First-principles data

We ran DFT (r2SCAN) on Y27SiB53 (space group P-6m2) and found that its volumetric mass density is 5.02 g cm⁻³, its energy above the lowest-energy combination of other phases is 12 meV/atom, its cohesive energy of the solid is 6.11 eV per atom and its DOS at the Fermi level is 0.29 per eV per atom.
We ran r²SCAN+rVV10 on Au4BaCa2 (space group Immm) and found that its net spin moment is 0.00 μB per atom.
When Bi4O4Se3 (space group Amm2) is calculated with HSEsol, the net spin moment is 0.00 μB per atom.
We ran hybrid DFT (HSE06) on Ba3In2(AsO4)4 (space group P21/c) and found that its net spin moment is 0.00 μB per atom.
When Nb2Mn3Al (space group P63/mmc) is calculated with r²SCAN, by a search for non-collinear orders, the total magnetization from a noncollinear calculation is 0.00 μB per formula unit.
When an Ag16Ge8HgMg7O32(101) slab (space group I-4) is calculated with DFT (r2SCAN) (remark: may be polar), the γ_surf is 0.84 J/m2.
We ran hybrid DFT (HSE06) on S4SeZn5 (space group I-4m2) and found that its computed energy gap is 2.96 eV.
When AgCu3Ga4Se8 (space group P1) is calculated with DD-r²SCANH with spin-orbit coupling, the computed energy gap is 1.27 eV.